First-principles data

bare (110) face of tungsten, reaction C2H3O2* + NH3 → AcOH + NH2* at a full inhibitor layer of acetic acid (bound by AcOH → C2H3O2* + ½ H2; 7.4 per nm²), 1.48 nm² cell, gas at 10 Pa / transition-state theory on optB88-vdW//r²SCAN+rVV10 (remark: r2SCAN+rVV10 missed its lab check on layers' densities and losses) / E_a(from adsorbed state, 250 °C) in the Arrhenius rate law: 1.67 eV / log10 of the forward rate constant from the adsorbed state (s⁻¹) at 250 °C: -6.1 / log10 of the backward rate constant (s⁻¹) at 250 °C: 9.4 / log10 of the reactive sticking probability at 250 °C: -18.7
monoclinic InGaZnO4 (indium gallium zinc oxide) (No. 10), complex of a Zn antisite on the Ga site and a Zn antisite on the Ga site, Ga and Zn ordered in rows, charge -1, spin 1/2, about Cs symmetry, nucleus: O with 3 Zn at 2.00 to 2.04 Å, with the most spin / DFT-HSE06 / isotropic ¹⁷O HFCC: -53.4 MHz / anisotropic ¹⁷O hyperfine coupling constant b (A∥ = a + 2b): -122 MHz / ¹⁷O quadrupole coupling constant: -13.4 MHz / η_Q: 0.02 / spin-up minus spin-down electron count in the atom's Voronoi cell: 0.814 electrons / atomic s spin population ρ_s (PAW sphere): 0.013 electrons
atomic N adsorbed on Si-terminated NbSi2(10-12) / r²SCAN+rVV10//rev-vdW-DF2 (remark: the same calculation in rev-vdW-DF2 missed its lab check; the surface itself rearranges) / reaction energy of formation from gaseous NH3 and gaseous H2: -0.27 eV
gaseous MgMe, name: methylmagnesium / ωB97M-V//ωB97X-D3(BJ) / Mg 3s character of the excess-electron orbital in the relaxed anion: 62 % / C 2p character of the excess-electron orbital in the relaxed anion: 15 % / C 2s character of the excess-electron orbital in the relaxed anion: 5 % / portion of the geometry-optimised anion's extra-electron orbital falling outside the shells occupied in the free atoms: 17 % / rms radius of the added electron's orbital at the anion equilibrium geometry: 2.7 Å
wurtzite Al0.67Sc0.33N doped with 16.7% Y on the cation sites, (0001) film at 0% biaxial strain, one quasi-random Al24Sc16Y8N48 cell, single domain / r²SCAN+rVV10 (remark: not checked against measurements) / e33: 2.94 C m⁻² / e31: -0.83 C m⁻² / e15: -0.24 C m⁻² / piezoelectric stress constant e31,f of a clamped thin film: -3.10 C m⁻²
initially clean asymmetric-dimer Si(100)-p(2×2) with F added to a coverage of 13.5 × 10¹⁴ atoms/cm², recoil ejection of SiF3 from the surface, kick along the outward normal to the group SiF3 as a whole, which has 1 Si-Si bond to the surface and whose Si lies 1.24 Å below the highest atom, 1.18 nm² cell at 0 K, one trajectory after a recoil of 4.865 eV / r²SCAN molecular dynamics / E_kin,⊥(SiF3) at t = 16.03 fs: 4.14 eV / E_kin,⊥(SiF3) at t = 35.89 fs: 2.86 eV / E_kin,⊥(SiF3) at t = 55.22 fs: 1.88 eV / E_kin,⊥(SiF3) at t = 84.64 fs: 0.89 eV / E_kin,⊥(SiF3) at t = 130.41 fs: 0.32 eV / E_kin,⊥(SiF3) at t = 195.79 fs: 0.23 eV
aqueous cleavage of the Si-O bond of Si(OSiH3)2(SiH3)-OSiH3 (a cluster model of silicon's native oxide) by acid hydrolysis with H3O⁺, 3 further explicit waters, etchant at 1 mol/L, associative path / ωB97M-V/SMD//B3LYP-D4 (remark: this method missed its lab check; probably too high, as the hydronium must stay beside the bond) / E_el(reactant complex) − E_el(separated reactants): -28.6 kJ mol⁻¹ / E_elec rel. to isolated reactants (TS1, Si-O formation/H transfer): 24.9 kJ mol⁻¹ / electronic energy of the intermediate (IM, adduct) relative to the separated-reactant asymptote: 25.2 kJ mol⁻¹ / electronic energy of TS2 (Si-O bond cleavage and H transfer) relative to the separated reactants: 30.0 kJ mol⁻¹ / electronic energy ΔE of the product complex referenced to the free reactants: -18.8 kJ mol⁻¹
Si40O40N18C10H14 model of amorphous SiOCN with 11 at.% hydrogen, one CH4 molecule, at one cell's lowest site, centred 2.76 Å from the nearest atom of the undisturbed glass, closest contact H to H 2.38 Å, at rest / r²SCAN+rVV10 (remark: the glass is a bond-switching model) / total Bader charge of the molecule: 0.00 e / maximum bond length in the molecule: 1.093 Å / max. glass-atom displacement: 0.10 Å / glass strain energy: 0.01 eV
quartz (SiO2) (No. 154), C in an interstitial position, charge -2, atom: O with 1 C at 1.45 Å and 1 Si at 1.72 Å, part of the defect / r²SCAN ΔSCF (remark: such values missed their lab check) / O 1s core-level binding energy shift from the defect-free crystal: -4.20 eV / initial-state contribution to the O 1s core-level shift relative to the perfect crystal: -3.56 eV / screening contribution to the O 1s binding-energy shift with respect to the pristine crystal: -0.64 eV
monoclinic HfO2 with a (-212) twin boundary / DFT-PBEsol (remark: not checked against measurements; may depend on the cell's size) / grain boundary energy: 1.333 J/m²
atomic F adsorbed on Ru(0001) precovered with 7.9 SiF per nm², 1.02 nm² cell / rev-vdW-DF2 (remark: this method missed its lab check on clean surfaces; the layer has a lower arrangement that the search missed; the search may have missed a lower arrangement of the layer) / adsorbate binding energy (negative = attractive): -4.08 eV / E_ads − E_ads(clean surface), positive if weaker: 0.20 eV
gas-phase electron-impact dissociative ionization Nb(OH) + e⁻ → OH⁺ + Nb + 2e⁻ / r²SCAN-D4//ωB97X-D3(BJ) (remark: not checked against measurements) / thermochemical reaction threshold ΔE(0 K): 17.64 eV
amorphous Ga2O3, Ga atom (bonded to 4 O; 3.60 Å from the defect) at interstitial H (charge -1; as H on metal; nearest metals Ga at 1.6 Å, Ga at 2.8 Å, Ga at 2.9 Å, Ga at 3.0 Å and Ga at 3.2 Å) / DFT-r2SCAN (remark: such values missed their lab check; a learned potential made the glass; usually not the lowest form at this charge) / ⁷¹Ga NMR quadrupolar coupling parameter C_Q: 5.7 MHz / asymmetry parameter η of the electric field gradient tensor: 0.78
Si dangling bond back-bonded to three O atoms near the Si(001)/SiO2 interface, model 2, 2.6 Å into the amorphous SiO2 from interface 1, total charge 0, reaction: Si-H → bare Si + H on a nearby anion / r²SCAN + transition-state theory with a kT/h prefactor (remark: one path at one site in one model; the same calculation in HSE06 missed its lab check) / log10(k_forward [s⁻¹]), ZPE included, at 125 °C: -31.3 / log10(k_forward [s⁻¹]), ZPE included, at 400 °C: -13.0
atomic B adsorbed on Ru/Si-terminated CsCl-type RuSi(110) / rev-vdW-DF2 / nearest surface Si distance from adsorbate B: 1.95 Å / nearest surface Ru distance from adsorbate B: 2.09 Å
free-standing (011) slab of polar orthorhombic (Pca21) Hf0.5Zr0.5O2 with 12 cation layers, polar axis c, Hf and Zr in alternate planes, with 1 × (OH⁻ added on the positive face and H⁺ added on the negative face) per 37 Å² cell / r²SCAN+rVV10 (remark: not checked against measurements) / mean Bader charge of the cations in cation layer 7 from the face the polarization points toward: 2.67 e / mean Bader charge of the cations in cation layer 8 from the face the polarization points toward: 2.67 e / mean Bader charge of the cations in cation layer 9 from the face the polarization points toward: 2.67 e / mean Bader charge of the cations in cation layer 10 from the face the polarization points toward: 2.67 e / mean Bader charge of the cations in cation layer 11 from the face the polarization points toward: 2.68 e / mean Bader charge of the cations in cation layer 12 from the face the polarization points toward: 2.62 e
B_Si defect 3.1 Å beneath the Ni-terminated (100) surface of δ-Ni2Si, axes b < a < c / r²SCAN+rVV10 on rescaled rev-vdW-DF2 geometries (remark: the same calculation in rev-vdW-DF2 missed its lab check on pure metals) / segregation energy relative to the equivalent site 3.5 Å below the surface (negative if this site is favored): 0.10 eV
the gas-phase dissociation PhCN⁺ → C7H4N (SMILES N#Cc1[c]cccc1) + H⁺, parent molecule: benzonitrile / ωB97M-V//ωB97X-D3(BJ) (remark: not checked against measurements) / dissociation energy at 0 K: 8.78 eV
gas-phase ion-pair formation e⁻ + ZnEt(OSiMe3) → ZnEt⁺ + OSiMe3⁻ + e⁻ / B2GP-PLYP-D3(BJ)//ωB97X-D3(BJ) (remark: not checked against measurements) / thermochemical reaction threshold ΔE(0 K): 8.61 eV
antipolar Pbca-ZrO2 with 18.8% of the host cations replaced by iron and 4.69% of the oxygen sites left vacant to compensate, stress-free, one quasi-random Zr26Fe6O61 cell / DFT-PBEsol (remark: not checked against measurements) / calculated electronic band gap (counting any defect levels): 0.42 eV
amorphous Al2O3 with 7.2 OH per nm², Ti atom (bonded to 4 I, and to 2 O of the surface) of intact adsorbed TiI4, coverage 0.90 per nm² / HSE06 ΔSCF on r²SCAN+rVV10 geometries (remark: not checked against measurements; one small patch, and a learned potential made the glass; the surface is metastable, as it has a lower form; partly dissociated, with a bond stretched by over 18%; a bond of the surface opens; less sure for a transition metal in a compound) / core-level Ti 2p3/2 binding-energy shift (relative to Ti bonded to 4 I in gaseous titanium tetraiodide): -1.01 eV
amorphous In-Ga-Zn-O (In:Ga:Zn = 10:1:1), In atom (bonded to 5 O; 3.97 Å from the defect) at interstitial H (charge -1; as a hydroxyl; nearest metals In at 2.4 Å, In at 2.5 Å, In at 2.6 Å, In at 2.7 Å and In at 2.9 Å) / LAK on r²SCAN geometries (remark: such values missed their lab check, which had only other elements; a learned potential made the glass; the structure isn't a minimum in HSE06; it may ionize in a larger cell; metals trap two of the electrons, and in HSE06 such forms are almost never as stable as charge +1; includes a lasting rearrangement of the glass) / nuclear quadrupole interaction constant C_Q(¹¹⁵In): -149 MHz
one Ir adatom on free-standing monolayer 1T-PtSe2 with one Pt vacancy / HSE06+rVV10 on r²SCAN+rVV10 geometries (remark: the same calculation in r2SCAN+rVV10 missed its lab check; a much deeper state that heals the lattice may be missing; a lower state that displaces an atom of the sheet isn't counted) / binding energy at the most stable site, relative to the free atom (positive = bound): 7.75 eV / energy of the lowest-energy site referenced to the adatom on the pristine sheet: -4.36 eV
isolated system of one neutral zinc atom and one neutral krypton atom, lowest electronic state found, positive if the Kr end is positive / scalar-relativistic r²SCAN / dipole moment at a separation of 0.25 Å: 6.59 D / dipole moment at a separation of 0.3 Å: 4.50 D / dipole moment at a separation of 0.35 Å: 4.40 D / dipole moment at a separation of 0.4 Å: 3.74 D / dipole moment at a separation of 0.45 Å: 3.00 D / dipole moment at a separation of 0.5 Å: 1.85 D